Calculated properties

We ran ωB97X-D3(BJ) on the reactant complex of the gas-phase ligand exchange YCl3 + Zn(C2H5)2 → Y(C2H5)Cl2 + Zn(C2H5)Cl (singlet) and found that its scissile Y–Cl bond distance is 2.49 Å, its MBO of the Y–Cl bond that breaks in the reaction is 0.84, its scissile Zn–C bond distance is 2.11 Å, its MBO of the Zn–C bond that breaks in the reaction is 0.65, its Y-C internuclear distance for the bond formed in going from reactants to products is 2.42 Å and its MBO of the Y–C bond that forms in the reaction is 0.42.